{"formula": "InPdLi2", "sg": "F-43m, #216", "xc": "DFT (PBEsol)", "density of states within about 0.2 eV of the Fermi level [states/eV per atom]": 0.370, "mean Fermi velocity [10⁵ m/s]": 8.846, "Drude plasma energy (mean over directions) [eV]": 7.228, "resistivity times mean free path, ρλ (mean over directions) [10⁻¹⁶ Ω m²]": 8.896}
{"formula": "VS2", "case": "2D sheet", "xc": "DFT-LDA", "work function [eV]": 5.7}
{"formula": "AlGaB2N4", "sg": "P3m1, #156", "case": "at 8 GPa", "xc": "rev-vdW-DF2", "volume [Å³ per atom]": 8}
{"formula": "luzonite-type In3GaAs4", "sg": "P-43m", "xc": "DFT (PBE)", "remark": "doubtful", "lowest optical phonon at the zone centre (negative if imaginary) [cm⁻¹]": 51.03}
{"formula": "MnFe2Ni9", "sg": "Cmmm", "case": "+1.6% biaxial strain in the (001) plane, other dimensions held", "xc": "BLYP", "computed band gap [eV]": 0.0}
{"formula": "NbZrSiGe", "sg": "Pmm2, #25", "case": "at 12 GPa", "xc": "DFT (PBEsol)", "density of states within about 0.2 eV of the Fermi level [states/eV per atom]": 0.449}
{"formula": "PbZrSn2O6", "sg": "Fm-3m, #225", "xc": "MACE-MPA-0 (machine-learned potential)", "lowest optical phonon at the zone centre (negative if imaginary) [cm⁻¹]": -231.9}
{"formula": "Sn2Ni4As2O13", "sg": "Imm2, #44", "xc": "PBE+U", "volume [Å³ per atom]": 11}
{"formula": "Fe3CoNi8", "sg": "P2/m", "case": "+3% biaxial strain in the (010) plane", "xc": "MACE-MPA-0 (machine-learned potential)", "energy relative to the unstrained cell [meV/atom]": 14.80, "mean in-plane stress, positive in tension [GPa]": 6.534}
{"formula": "Ti3Al3C4", "sg": "P3m1, #156", "xc": "DFT (PBEsol)", "density of states within about 0.2 eV of the Fermi level [states/eV per atom]": 0.521}
{"formula": "Ag6SiMoO8", "sg": "R3, #146", "case": "+0.75% biaxial strain in the (10-10) plane", "xc": "DFT (PBE)", "remark": "doubtful", "hole mass (harmonic mean over directions) [m_e]": 4.059}
{"formula": "ZnMg2O3", "sg": "C2/m, #12", "case": "C2/m order with 44% unlike pairs", "xc": "r2SCAN meta-GGA", "energy relative to the C2/m order with 50% unlike pairs [meV/atom]": 1.471}